{"compound": "MoPt2", "space_group": "Immm", "method": "PET-OMat-S (machine-learned potential)", "remark": "without LO-TO splitting", "maximum zone-center phonon frequency (no LO-TO splitting) [cm-1]": 176}
{"compound": "L12 TiAl3", "space_group": "Pm-3m", "system": "+1% (001) biaxial strain, out-of-plane dimension fixed", "method": "HSE03", "remark": "without LO-TO splitting", "maximum zone-center phonon frequency (no LO-TO splitting) [cm-1]": 342}
{"compound": "ZnIn2SiN4", "space_group": "I-42m", "method": "PBEsol", "remark": "without LO-TO splitting", "maximum zone-center phonon frequency (no LO-TO splitting) [cm-1]": 762}
{"compound": "AuIn", "space_group": "P63/mmc", "method": "HSEsol+SOC", "remark": "without LO-TO splitting", "maximum zone-center phonon frequency (no LO-TO splitting) [cm-1]": 175}